{"formula": "Rb2ThAu2Se4", "sg": "C2/m", "xc": "r2SCAN", "average distance from the Se site to the atoms in its nearest-neighbour shell [angstrom]": 2.576}